DFT results

With ωB97M-V//ωB97X-D3(BJ), we obtain for the dissociation of gas-phase GeClI<sub>2</sub>⁺ into GeI<sub>2</sub>⁺ and Cl (remark: not checked against measurements) a ΔE<sub>diss</sub>(0 K) of 3.30 eV.

With ωB97M-V//ωB97X-D3(BJ), we obtain for the gas-phase dissociation AlMeI2⁺ → AlI2 + CH3⁺ (remark: not checked against measurements) a ΔE<sub>diss</sub>(0 K) of 4.11 eV.

With ωB97M-V//ωB97X-D3(BJ), we obtain for the gas-phase reaction InFCl₂⁻ → InCl₂⁻ + F (remark: not checked against measurements) a ΔE<sub>diss</sub>(0 K) of 3.61 eV.

Calculations on the gas-phase dissociation Ti(SiMe3)Cl3⁺ (rearranged) → TiCl3⁺ + SiMe3 with ωB97M-V//ωB97X-D3(BJ) (remark: not checked against measurements) yield a ΔE<sub>diss</sub>(0 K) of 4.33 eV.

Calculations on the gas-phase dissociation c-C4H7F⁺ → C4H7 (SMILES [CH]1CCC1) + F⁺ (parent molecule: fluorocyclobutane) with ωB97M-V//ωB97X-D3(BJ) (remark: not checked against measurements) yield a ΔE<sub>diss</sub>(0 K) of 12.56 eV.

Calculations on the Cu⁺ + H dissociation channel of isolated CuH⁺ with ωB97M-V//ωB97X-D3(BJ) (remark: not checked against measurements) yield a ΔE<sub>diss</sub>(0 K) of 1.08 eV.

Calculations on the gas-phase dissociation GaMe(NEt2)⁺ → Ga(NEt2)⁺ + CH3 with ωB97M-V//ωB97X-D3(BJ) (remark: not checked against measurements) yield a ΔE<sub>diss</sub>(0 K) of 2.62 eV.

Calculations on the unimolecular decomposition RuO<sub>3</sub>F⁻ → F + RuO<sub>3</sub>⁻ in vacuum with ωB97M-V//ωB97X-D3(BJ) (remark: not checked against measurements; unsure, as CCSD(T) disagrees) yield a ΔE<sub>diss</sub>(0 K) of 3.38 eV.

Calculations on the dissociation of gaseous GaF<sub>2</sub>Cl⁺ into GaF<sub>2</sub> and Cl⁺ with ωB97M-V//ωB97X-D3(BJ) (remark: not checked against measurements) yield a ΔE<sub>diss</sub>(0 K) of 4.88 eV.

With ωB97M-V//ωB97X-D3(BJ), we obtain for the gas-phase dissociation SiMe2(NH2)2⁺ → SiMe(NH2)2 + CH3⁺ (remark: not checked against measurements) a ΔE<sub>diss</sub>(0 K) of 5.29 eV.

Calculations on the gas-phase dissociation ZnMe(NMe2)⁺ → ZnMe⁺ + NMe2 with ωB97M-V//ωB97X-D3(BJ) (remark: not checked against measurements; a structure keeps a stray imaginary mode) yield a ΔE<sub>diss</sub>(0 K) of 2.87 eV.

With ωB97M-V//ωB97X-D3(BJ), we obtain for the gas-phase dissociation NiCl2(cod)⁺ (rearranged) → NiCl(cod) + Cl⁺ (cod: 1,5-cyclooctadiene) (remark: not checked against measurements; the double hybrid and the other functionals disagree; spin-contaminated) a ΔE<sub>diss</sub>(0 K) of 7.27 eV.